Computed values

Mg3VRh4 (R-3m); PBEsol; density of states within about 0.2 eV of the Fermi level 0.436 states/eV per atom; shear modulus (Hill average) 75.15 GPa; Young's modulus (Hill average) 194.2 GPa; elastic constant C11 257.6 GPa; elastic constant C12 107.5 GPa; elastic constant C13 98.08 GPa
LaYCu2 (Fm-3m), (110) surface, 5.0 Å film; PBEsol; density of states within about 0.2 eV of the Fermi level 1.349 states/eV per atom
SrNiTeO6 (P312), (11-20) surface, 5.0 Å film; r2SCAN; ionization potential 6.85 eV
LaYAg2 (Fm-3m), lithium dopant on a silver site, 1 in every 16 substituted; PET-OMat-S (machine-learned potential); substitution energy 0.71 eV